DFT results

rhombohedral HfMgO₃ (R3c) by PBEsol → shear modulus (Hill average) 94.47 GPa, Young's modulus (Hill average) 239.4 GPa, elastic constant C11 308.6 GPa, elastic constant C12 126.7 GPa, elastic constant C13 103.2 GPa
rhombohedral CaSrTe₂ (R-3m) by PBEsol → shear modulus (Hill average) 23.32 GPa, Young's modulus (Hill average) 58.09 GPa, elastic constant C11 67.09 GPa, elastic constant C12 19.77 GPa, elastic constant C13 27.00 GPa